Simulation summary

Compound & Symmetry & Case & Functional & Remark & Result \\
\hline
Mg2Cd2SSe3 & P3m1 & +2% biaxial strain in the (11-20) plane, other dimensions held & PBEsol & - & lowest zone-centre optic mode frequency (negative when imaginary) 33.12 cm⁻¹ \\
InAlSb2 & P-4m2 & -1% biaxial strain in the (001) plane & TPSSh & - & computed direct gap E$_g$,dir 1.196 eV \\
BaPtAl2 & R3m & - & r²SCAN & - & a 4.396 Å; unit-cell edge length c 18.29 Å; ρ 6.289 g/cm3; mean nearest-neighbour distance 2.755 Å \\
Ba2CaB2Se6 & C2/m & - & r²SCAN & - & reciprocal of the direction-averaged inverse hole effective mass 0.594 m_0; maximum zone-centre vibrational frequency of the computational cell 736.6 cm⁻¹ \\
Ba4SbCl5 & Immm & - & PBEsol & - & formation energy from the elements -2.22 eV/atom \\
TiTaNbAl9 & Fmm2 & - & r²SCAN & - & formation energy from the elements -0.43 eV/atom \\
rhombohedral BaRhZn$_2$ & R$\bar{3}$m & - & WC & - & DOS within ~0.2 eV of E$_F$ 0.527 states/eV per atom \\
trigonal N$_4$Nb$_2$VZr & P3m1 & - & PBEsol & - & lowest zone-centre optic mode frequency (negative when imaginary) 112.0 cm⁻¹; phonon contribution to the basal-plane electrical resistivity at 300 K 20.72 μΩ cm; ρ$_{ph}$(300 K) along c 134.4 μΩ cm; λ 0.200; electronic mean free path ℓ at 300 K 9.450 nm \\
Sb2SiO5 & Cmc21 & - & HSE06 & doubtful: it relaxed to a cell whose proportions differ from the given one's by over 8% & average electron effective mass 0.50 m_0 \\
orthorhombic N$_2$NbZr & Pmma & - & r²SCAN & - & electrical resistivity at 300 K 33.6 μΩ cm \\
monoclinic BaC$_2$O$_6$Sr & P2$_1$/m & - & PBEsol & - & incompressibility 58 GPa \\
rhombohedral magnesium germanium nitride & R3m & - & rev-vdW-DF2 & - & average volume per atom 12.1 Å³ per atom \\
ZnIn2SnSb4 & I-42m & - & HISS+SOC & - & computed direct gap E$_g$,dir 0.332 eV \\
rhombohedral Ag$_3$Mg$_2$Sc$_2$ & R$\bar{3}$m & lattice parameters set to Mg$_2$Sc$_2$Pt$_3$ values & OFR2 & - & DOS within ~0.2 eV of E$_F$ 0.517 states/eV per atom \\
monoclinic Cs$_2$PbSe$_4$Zn$_2$ & C2/m & - & MACE-MPA-0+D3(BJ) (machine-learned potential) & - & average volume per atom 30.4 Å³ per atom \\
tetragonal As$_4$GeHg$_2$Sn & I$\bar{4}$ & - & PBEsol & without LO-TO splitting & highest-frequency Γ mode without LO–TO splitting 246 cm⁻¹ \\